| crystal | space group | system | method | result | measured |
|---|---|---|---|---|---|
| zinc-blende ZnS | F-43m | uniaxial [110] strain of +2% | PBEsol on HSE06 bands with spin–orbit coupling | mean mobility of electrons over crystal directions at 300 K 450.8 cm2/V·s; μn (∥ stress, 300 K) 468.4 cm2/V·s; average μe perpendicular to the stress direction at T = 300 K 442.0 cm2/V·s; μp at 300 K (isotropic average) 52.36 cm2/V·s; longitudinal hole mobility μh (along the stress, T = 300 K) 39.01 cm2/V·s; μp (⊥ stress, avg., 300 K) 59.03 cm2/V·s | unstrained ZnS (sphalerite, F-43m): electron mobility = 180 cm²/(V s) (298 K); unstrained ZnS (β, zincblende, F-43m): hole mobility = 10 cm²/(V s) |
| rock-salt SrSe | Fm-3m | uniaxial [001] strain of +0.75% | PBEsol on HSE06 bands with spin–orbit coupling | mean mobility of electrons over crystal directions at 300 K 51.85 cm2/V·s; μn (∥ stress, 300 K) 53.24 cm2/V·s; average μe perpendicular to the stress direction at T = 300 K 51.15 cm2/V·s | - |